DFT results

the gas-phase dissociative electron attachment e⁻ + InHCl → InCl + H⁻ by PBE0-D3(BJ)//ωB97X-D3(BJ) (remark: not checked against measurements) -> thermodynamic threshold (T = 0 K) 0.20 eV
amorphous SiO2 with 4.1 OH per nm², O atom (in a molecule with no bond to the surface; bonded to C; accepting 2 H bonds from O) of intact adsorbed HCOOH, coverage 0.69 per nm² by r2SCAN on r2SCAN+rVV10 geometries (remark: one small patch, and a learned potential made the glass; the surface is metastable, as it has a lower form) -> ground-state Bader charge of O -1.23 e, q_Bader(O) with the core hole (hole charge included) -0.68 e, number of electrons gained by the adsorbate on core-hole formation from Bader analysis, which overestimates the charge transfer 0.11
gas-phase dissociative electron attachment e⁻ + Ge(O)Me → GeMe + O⁻ by B2GP-PLYP-D3(BJ)//ωB97X-D3(BJ) (remark: not checked against measurements) -> thermodynamic threshold (T = 0 K) 3.26 eV
single-layer HfSe2 stacked on polar single-layer In2S3 with the α-In2Se3 structure, HfSe2 (1×1) on the four-coordinate face of the polar monolayer (1×1), the latter strained to match and polarized toward the interface by HSE06 on r2SCAN+rVV10 geometries (remark: not checked against measurements) -> computed band gap 0.97 eV
low-density amorphous structure of InGaZnO4 at 5.24 grams per cubic centimetre, Ga atom (with a share of the trapped electrons; neighbours O at 1.90, 1.90 and 1.93 Å; nearest metal Ga at 2.44 Å; 1.62 Å from the defect) at an O vacancy (charge 0; the missing O was bonded to 2 Ga and 1 Zn; nearest metals Ga at 1.5 Å, Ga at 1.6 Å, Zn at 1.9 Å, Zn at 3.1 Å and Ga at 3.7 Å) by r2SCAN (remark: such values missed their lab check; a learned potential made the glass; the sign means little, as η is near 1) -> ⁷¹Ga quadrupole coupling C_Q (eQV_zz/h) 10.3 MHz, quadrupole asymmetry parameter η 0.97
B31 RhSi, r²SCAN geometry, b < a < c setting by HSE06 -> a-axis ρ₀λ figure of merit in the constant-mean-free-path approximation 130 ×10⁻¹⁶ Ω m², ρλ along the b axis at constant λ 19.8 ×10⁻¹⁶ Ω m², c-axis ρ₀λ figure of merit in the constant-mean-free-path approximation 31.2 ×10⁻¹⁶ Ω m², ρ0λ from the directionally averaged conductivity in the constant-mean-free-path approximation 33.2 ×10⁻¹⁶ Ω m²
c-Si, Au substitutional (AuSi), most favourable atomic arrangement for each defect charge by DD-r2SCAN (remark: the spin is unsure) -> lowest principal value of the defect elastic dipole, q = +1, Fermi energy at the valence-band maximum (expansion positive) -3.3 eV, intermediate principal value of the elastic dipole tensor (positive = expansive) for charge state +1, Fermi level at the VBM -3.3 eV, largest principal value of the elastic dipole tensor in charge state +1 with the Fermi level at the VBM (positive for lattice expansion) 11.0 eV
gaseous AlMe3(NHMe2), name: (dimethylamine)trimethylaluminium by ωB97X-D3(BJ) -> Al–C interatomic distance (central atom to ligand) 1.982 Å, R_Al–N 2.068 Å, smallest C–Al–C bond angle 115 degrees, largest carbon–aluminum–carbon bond angle 117 degrees, smallest C–Al–N valence angle 100 degrees, widest C–Al–N angle 103 degrees